DFT (LDA) gives Cs5AuO2Se in P4/mmm (remark: without LO-TO splitting) a highest optical phonon frequency at Γ of 609 cm⁻¹. DFT-PBEsol gives orthorhombic CdZn₂S₂Se in C222, #21 (remark: without LO-TO splitting) a highest optical phonon frequency at Γ of 311 cm⁻¹.